Computed values

When orthorhombic NaV2O5 (Pmn2_1) is calculated with r²SCAN+U, the ΔE to next VB (same spin) is 0.00 eV.
When BaCa2MgAu4 (R-3m) is calculated with r²SCAN, the N(EF) including spin-orbit coupling is 0.52 per eV per atom.
When Na3Cu3As2 (R-3m) is calculated with r²SCAN shifted to the HSE06 gap, the RI (long-wavelength limit) is 3.37, the ε_inf is 11.4, the RI at 589 nm is 4.41, the birefringence in the long-wavelength limit is 0.571, the birefringence at a wavelength of 589 nm is 1.392 and the direct absorption edge (α = 1 μm⁻¹) is 1.21 eV.
We ran r²SCAN+rVV10 shifted to the HSE06 gap on tetragonal Tl2PbBr2F2 (I4/mmm) and found that its RI (long-wavelength limit) is 2.13, its ε_inf is 4.55, its RI at 589 nm is 2.23, its birefringence in the long-wavelength limit is 0.192, its birefringence at a wavelength of 589 nm is 0.238 and its reciprocal dispersive power is 15.